Computed values

With ωB97X-D3(BJ), we obtain for the gas-phase oxidative addition NiCl2 + CH3CH2I → Ni(C2H5)Cl2I a Ni Hirshfeld charge (first reactant) of 0.41 e, an internuclear distance of the reacting C–I bond in the second reactant of 2.13 Å, a second-reactant Mayer bond order for the C–I bond that undergoes reaction of 1.03 and a Hirshfeld partial charge on C at the reaction site of the second reactant of -0.08 e.